Computed values

With GGA-PBEsol, we obtain for CdHgZnS3 (P3m1, trigonal) a formation enthalpy of -0.53 eV/atom.